## CuSr2, slab model of the (110) surface, about 8 Å thick, with Mg for the outermost Cu
DFT (r2SCAN) results
D(E) averaged from about 0.2 eV below to about 0.2 eV above EF: 1.215 states/eV per atom

## CsCuF3 (I4/mcm)
r2SCAN+SOC results
D(E) averaged from about 0.2 eV below to about 0.2 eV above EF: 0.199 states/eV per atom

## SnV2O6 (#162)
DFT-PBEsol results
D(E) averaged from about 0.2 eV below to about 0.2 eV above EF: 0.535 states/eV per atom
spin polarisation in the vicinity of the Fermi level: 68.93 %
largest atomic spin magnetic moment: 0.696 μ_B

## (001)-oriented InTa4 surface (#87), 6.9 Å film
N12-SX results
D(E) averaged from about 0.2 eV below to about 0.2 eV above EF: 0.460 states/eV per atom